- amorphous InGaZnO4, O atom (bonded to 2 In, 1 Ga and 1 Zn; 1.85 Å from the defect) at interstitial H (charge +1; as a hydroxyl; nearest metals Zn at 2.2 Å, In at 2.6 Å, Ga at 2.7 Å, In at 2.8 Å and Ga at 2.9 Å): LAK on r2SCAN geometries (remark: such values missed their lab check; a learned potential made the glass) C_Q(¹⁷O) -3.57 MHz